DFT results

Calculations on a CrSrBaO4(010) slab [P21/m] (8.7 Å film) with SevenNet-l3i5 (machine-learned potential) yield a surface energy γ of 0.5 J/m^2.
Calculations on a ZnBeMgTe3(11-20) slab [P3m1] (4.2 Å film) with MS0 (remark: doubtful: it includes the strain energy of another functional's geometry) yield a surface energy γ of 0.2 J/m^2.
With SevenNet-l3i5 (machine-learned potential), we obtain for a Ni3Fe2Mn5(110) slab [P4/mmm] (6.0 Å film) a surface energy γ of 1.6 J/m^2.
Calculations on a scheelite strontium tungstate(101) slab (4.9 Å film) with vdW-DF-C09 (remark: doubtful: it includes the strain energy of another functional's geometry) yield a surface energy γ of 0.7 J/m^2.
With r²SCAN, we obtain for a Sc3NO3(010) slab [P21/m] (6.3 Å film) a surface energy γ of 2.0 J/m^2.
With r²SCAN, we obtain for the (10-10) surface of ScTiSnN [P63mc] (13.7 Å film) a surface energy γ of 1.9 J/m^2.
Calculations on a Rh3V2Mg(101) slab [P4/mmm] (10.9 Å film) with HSE12 (remark: doubtful: it includes the strain energy of another functional's geometry) yield a surface energy γ of 1.8 J/m^2.
Calculations on an In3NP2(110) slab [Cmc21] (3.8 Å film) with MACE-MPA-0 (machine-learned potential) yield a surface energy γ of 0.5 J/m^2.
With r2SCAN+SOC, we obtain for the (100) surface of NbRhAs2 [Pnma] (8.5 Å film) a surface energy γ of 1.7 J/m^2.
With r2SCAN+SOC, we obtain for a PdRhIr(10-10) slab [P-3m1] (7.0 Å film) (remark: doubtful: it includes the strain energy of another functional's geometry) a surface energy γ of 2.4 J/m^2.
With HSE, we obtain for the (010) surface of HfCoSi [Pnma] (5.7 Å film) (remark: doubtful: it includes the strain energy of another functional's geometry) a surface energy γ of 2.6 J/m^2.
Calculations on an ordered Mg2RhSn0.5Ge0.5(11-20) slab [P-6m2] (4.4 Å film) with HSE (remark: doubtful: it includes the strain energy of another functional's geometry) yield a surface energy γ of 1.1 J/m^2.